DFT results

Au1 S2 Sc1 (#194) was studied in r2SCAN+rVV10, where its cell volume per atom equals 22.4 Å3/atom.
Within DD-RSH-CAM with spin-orbit coupling, zinc-blende cadmium monosulfide is found to have a calculated E_g of 2.66 eV. Experimentally, it has a band gap of 2.4 eV (sphalerite).
Ba1 Ge2 Pt5 (#62) was studied in r²SCAN, where its volumetric mass density equals 13.90 g/cm³, its energy above the convex hull of competing phases equals 40 meV atom⁻¹, its energy of cohesion equals 5.39 eV per atom and its N(E_F) equals 0.46 per eV per atom.
Hf1 In1 N1 Ti1 (#164) was studied in r²SCAN, where its volumetric mass density equals 9.46 g/cm³, its energy above the convex hull of competing phases equals 15 meV atom⁻¹, its energy of cohesion equals 5.72 eV per atom and its N(E_F) equals 0.41 per eV per atom.